## monoclinic AgZn<sub>2</sub>GaSe<sub>4</sub> (Pm), germanium on the gallium site (Ge<sub>Ga</sub>), 1 in 4
r2SCAN results
a: 6.711 Å
b lattice parameter: 4.037 Å
c: 7.150 Å
⟨d⟩ from the doped site to its 4 NNs: 2.575 Å
relative change in volume per atom: 0.970 %

## tetragonal ordered W<sub>0.5</sub>Mo<sub>0.5</sub>Si (P4mm), hafnium on the molybdenum site (Hf<sub>Mo</sub>), 1 in 8
r2SCAN results
density of states within about 0.4 eV of the Fermi energy: 0.321 states/eV per atom

## hexagonal SrGaSi (11-20) surface (P-6m2), 22.9 Å film
r2SCAN results
surface energy γ: 0.83 J m⁻²

## trigonal Mn<sub>2</sub>Ga<sub>2</sub>Si (0001) surface (P-3m1), 10.0 Å film
r²SCAN+rVV10 results
surface energy γ: 1.78 J m⁻²

## orthorhombic Hf<sub>2</sub>MoPtSi<sub>2</sub> (1 1 0) surface (Pmn2<sub>1</sub>), 9.7 Å film
r2SCAN results
mean nearest-neighbour distance: 2.539 Å
film thickness t from the outermost nuclear positions: 8.917 Å
closest atom–atom distance: 2.376 Å

## triclinic MgPb<sub>3</sub>Sn<sub>2</sub>Te<sub>6</sub> (P-1), antimony on the tellurium site (Sb<sub>Te</sub>) (next to 3 Pb and 3 Sn), 1 in 18
r2SCAN results
a: 4.480 Å
b lattice parameter: 9.081 Å
c: 10.07 Å
⟨d⟩ from the doped site to its 6 NNs: 3.109 Å
relative change in volume per atom: -0.828 %

## Ni6Ga8Al (R-3), Zn substituting for Ga (6-fold site), 1 in 16
r2SCAN results
substitution energy: 0.36 eV

## monoclinic ZrSnSe<sub>4</sub> (P2/c), nanosheet, 2 layers
r²SCAN+D3(BJ) results
ionisation energy: 6.30 eV

## Pd12Se15Cl (Pm)
r2SCAN results
a: 7.477 Å
b lattice parameter: 7.425 Å
c: 10.58 Å

## monoclinic K<sub>2</sub>PtTe<sub>2</sub> (C2/m), antimony on the tellurium site (Sb<sub>Te</sub>), 1 in 14
PBEsol results
substitution energy: 1.24 eV

## Sr2Ir2InSi (P4mm), neutral Ir-on-In antisite, 24-atom cell, from the pure elements
rev-vdW-DF2 results
remark: doubtful: it includes the strain energy of another functional's geometry
ΔE<sub>f</sub>: 1.12 eV

## cubic BP (1 1 0) surface, 19.2 Å film
r2SCAN results
mean nearest-neighbour distance: 1.945 Å
film thickness t from the outermost nuclear positions: 17.90 Å
closest atom–atom distance: 1.889 Å

## rhombohedral Na<sub>2</sub>ScTlCl<sub>6</sub> (R3), neutral chlorine self-interstitial (Cl<sub>i</sub>), 40-atom cell
r2SCAN results
displacement d<sub>max</sub> of the most displaced host atom: 2.831 Å

## rhombohedral Bi<sub>3</sub>Se<sub>4</sub> (R-3m), titanium on the bismuth site (Ti<sub>Bi</sub>) (site 1 of 2), 1 in 12
r²SCAN+D3(BJ) results
density of states within about 0.4 eV of the Fermi energy: 0.464 states/eV per atom
spin polarisation of the electronic states near the Fermi level: 20.57 %
net μ<sub>spin</sub> per cell: 1.881 Bohr magnetons
highest spin magnetic moment among all atomic sites: 1.336 Bohr magnetons

## rhombohedral VHf<sub>2</sub>TaC<sub>4</sub> (R-3m)
HSE06 results
density of states within about 0.4 eV of the Fermi energy: 0.260 states/eV per atom

## tetragonal Mn<sub>3</sub>FeCo<sub>4</sub> (P4/mmm), neutral cobalt antisite on the iron site (Co<sub>Fe</sub>), 32-atom cell
r2SCAN results
density of states within about 0.4 eV of the Fermi energy: 0.600 states/eV per atom
spin polarisation of the electronic states near the Fermi level: 54.97 %
net μ<sub>spin</sub> per cell: 69.25 Bohr magnetons
highest spin magnetic moment among all atomic sites: 3.257 Bohr magnetons

## CaCu2Zn2 (I4/mmm), Ag substituting for Zn, 1 in 10
HSE06 results
density of states within about 0.4 eV of the Fermi energy: 0.365 states/eV per atom

## trigonal ordered Cs<sub>1.5</sub>Rb<sub>1.5</sub>Bi (11-20) surface (P3m1), 9.7 Å film
HSE06 results
remark: doubtful: it includes the strain energy of another functional's geometry
surface energy γ: 0.20 J m⁻²

## tetragonal Ti<sub>2</sub>NbZn (1 0 0) surface (I4/mmm), 3.9 Å film
PET-MAD-S 1.6 (machine-learned potential) results
surface energy γ: 1.89 J m⁻²

## orthorhombic Pb<sub>3</sub>SnS<sub>4</sub> (Pmn2<sub>1</sub>), neutral sulfur vacancy defect (Vac<sub>S</sub>) (site 1 of 3), 32-atom cell, from the pure elements
r2SCAN results
ΔE<sub>f</sub>: 2.35 eV

## cubic RhNiAl<sub>2</sub> (Fm-3m)
HSE03+SOC results
calculated electronic band gap: 0.00 eV

## monoclinic Ge<sub>7</sub>Si<sub>2</sub>C<sub>3</sub> (Cm), neutral carbon vacancy defect (Vac<sub>C</sub>) (site 2 of 3), 36-atom cell
r2SCAN results
density of states within about 0.4 eV of the Fermi energy: 0.152 states/eV per atom

## V2NiSi2 (C2/m), Cu substituting for Ni, 1 in 6
PBEsol results
density of states within about 0.4 eV of the Fermi energy: 0.682 states/eV per atom

## monoclinic Mg<sub>3</sub>IrZn<sub>8</sub> (Cm)
HSE06 results
density of states within about 0.4 eV of the Fermi energy: 0.179 states/eV per atom